Simulation summary

Al4OsRu (P21/c), 2/2 SL | r²SCAN | average distance d_avg from Ru to the 10 nearest atoms: 2.635 Å | average distance d_avg from Os to the 10 nearest atoms: 2.642 Å